Calculations on phenylamine on clean GaAs(110) (coverage 0.74 per nm², intact) with r2SCAN+rVV10 yield a largest Δd(C-C) on adsorption of -0.010 angstrom.